Computed values

1. YGaK₂O₄ (P2/m, no. 10): MACE-MPA-0 (machine-learned potential) ΔHf -2.26 eV/atom
2. RhIrLa (Imma, no. 74): hybrid DFT (HSE06) ΔHf -0.81 eV/atom
3. Ru2GeSb (Pmc21): hybrid DFT (HSE06) (remark: doubtful: it includes the strain energy of another functional's geometry) ΔHf -0.33 eV/atom
4. SnCd4Se5 (I-4): DFT (PBEsol) ΔHf -0.46 eV/atom
5. In₃Ni₂CuMg₃ (P6̄2m, no. 189): hybrid DFT (HSE06) ΔHf -0.14 eV/atom
6. C₂Si₃ (C2/m, no. 12): PET-OMat-S (machine-learned potential) ΔHf 0.29 eV/atom
7. Zn₈SeTe₇ (P4̄m2, no. 115): DFT (r2SCAN) ΔHf -0.59 eV/atom
8. AlGa₂La₄ (R3̄m, no. 166): r²SCAN+SOC ΔHf -0.44 eV/atom
9. Cs3K3BrCl2I3 (Cm): DFT (PBEsol) ΔHf -1.80 eV/atom
10. AuLaO (P4/nmm, no. 129): DFT (LDA) ΔHf -2.38 eV/atom
11. Al₅As₂Sb₃ (R3m, no. 160): DFT (r2SCAN) ΔHf -0.37 eV/atom
12. Ag₂NaCsSe₂ (P3̄m1, no. 164): DFT (r2SCAN) ΔHf -0.78 eV/atom
13. VNIF3 (P-1): HSE06+D3(BJ) ΔHf -1.76 eV/atom
14. Cs2AuI (P4/mmm): DFT (LDA) ΔHf -1.10 eV/atom
15. Al₇PAs₄Sb₂ (R3m, no. 160): PET-MAD-S 1.6 (machine-learned potential) ΔHf -0.49 eV/atom
16. CaB₂C₂ (I4/mcm, no. 140): DFT (PBEsol) ΔHf -0.36 eV/atom
17. Pb₆SeSTe₄ (C2/m, no. 12): DFT (LDA) ΔHf -0.42 eV/atom
18. Ti₂ScN₃ (P3̄m1, no. 164): PET-MAD-S 1.6 (machine-learned potential) ΔHf -2.09 eV/atom
19. Rb2Au2Se3S (Amm2): PET-OMat-S (machine-learned potential) ΔHf -0.60 eV/atom
20. HgZr₅ (P4/mmm, no. 123): hybrid DFT (HSE06) ΔHf -0.07 eV/atom
21. SnAg₄Cu (C2/m, no. 12): AM05 ΔHf 0.04 eV/atom
22. half-Heusler PdYSb: RPA@r²SCAN ΔHf -1.26 eV/atom
23. In₄Au (Ccce, no. 68): hybrid DFT (HSE06) ΔHf -0.13 eV/atom
24. MgSc3FeCo (I4/mmm): hybrid DFT (HSE06) ΔHf -0.03 eV/atom